PBEsol predicts that Nb3B4 [Immm] (+2.4% biaxial strain in the (010) plane) has a density of states within about 0.2 eV of the Fermi level of 0.293 states/eV per atom, an energy relative to the unstrained cell of 20.77 meV/atom and a mean in-plane stress, positive in tension of 13.29 GPa.
SG4 gives Sc2CoCGe [C2/m] a density of states within about 0.2 eV of the Fermi level of 0.581 states/eV per atom.
PBEsol gives Pt2TeSe [P4/mmm] a density of states within about 0.2 eV of the Fermi level of 0.529 states/eV per atom and a mean Fermi velocity of 10.60 10⁵ m/s.
PBEsol predicts that MnScGe [P4/nmm] has a density of states within about 0.2 eV of the Fermi level of 0.678 states/eV per atom, a spin polarisation near the Fermi level of -17.83 %, a largest spin moment on one atom of 2.125 μB, a magnetocrystalline anisotropy (positive for an easy axis) of 0.140 meV/atom, a magnetocrystalline anisotropy per volume (positive for an easy axis) of 1.393 MJ/m³ and an orbital moment of the most magnetic element of 0.015 μB.
AM05 gives Np [P4/nmm] (+3% biaxial strain in the (001) plane) a density of states within about 0.2 eV of the Fermi level of 2.708 states/eV per atom and a mean Fermi velocity of 1.753 10⁵ m/s.
r2SCAN predicts that Sc2Mn2CSi2 [C2/m] (no spin) has a density of states within about 0.2 eV of the Fermi level of 0.768 states/eV per atom and an energy relative to the ferromagnetic start of 206.3 meV per Mn atom.
optB88-vdW gives AlGa3N3Sb [Pm] a density of states within about 0.2 eV of the Fermi level of 0.178 states/eV per atom.
BEEF-vdW predicts that GaInFe6B [P-6] (NSP calculation) has a density of states within about 0.2 eV of the Fermi level of 2.130 states/eV per atom and an energy relative to the ferromagnetic start of 475.0 meV per Fe atom.
PBEsol gives Mn3Fe2Pt [P3m1] (remark: not the ground state; doubtful) a density of states within about 0.2 eV of the Fermi level of 1.234 states/eV per atom, a spin polarisation near the Fermi level of 1.51 %, a shear modulus (Hill average) of 139.8 GPa, a Young's modulus (Hill average) of 347.2 GPa, an elastic constant C11 of 478.8 GPa and an elastic constant C12 of 137.9 GPa.
LDA predicts that dinickel germanide [P63/mmc] has a density of states within about 0.2 eV of the Fermi level of 0.618 states/eV per atom.
rMS-RPBEl predicts that Zr4CrMn3 [P4/mmm] has a density of states within about 0.2 eV of the Fermi level of 1.006 states/eV per atom, a spin polarisation near the Fermi level of -67.94 % and a largest spin moment on one atom of 2.323 μB.
PBEsol gives Bi2In2Au5 [P-3m1] (fixed Au5In2Sb2 cell) (remark: doubtful) a density of states within about 0.2 eV of the Fermi level of 0.378 states/eV per atom.
PBEsol gives NiAs-type palladium monotelluride a density of states within about 0.2 eV of the Fermi level of 0.474 states/eV per atom and a mean Fermi velocity of 6.016 10⁵ m/s.
LDA gives SnPd2SrP [I4mm] (-2.4% (001) biaxial strain) a density of states within about 0.2 eV of the Fermi level of 0.502 states/eV per atom.
HSE06 gives BiYLa2Te2 [Imm2] (under uniaxial strain of -2.4% in the [001] direction) a density of states within about 0.2 eV of the Fermi level of 0.451 states/eV per atom, an energy relative to the unstrained cell of 3.124 meV/atom and a uniaxial stress, positive in tension of -1.292 GPa.
HISS predicts that InAg2Ca3 [P4/mmm] (remark: doubtful) has a density of states within about 0.2 eV of the Fermi level of 0.554 states/eV per atom.